First-principles data

When hexagonal tungsten bronze-type AlF<sub>3</sub> is calculated with DFT (r2SCAN), the electron effective mass is 0.59 electron masses.
We ran DFT (r2SCAN) on Zr4Fe2Al5 (space group P2/m) and found that its site moments (Fe) is 2.07 μB.